BaGe₂O₅(001) surface [Cmce], terminated by Ba over 2 O, from the bulk band edges; HSE; valence band maximum below the vacuum level: 5.8 eV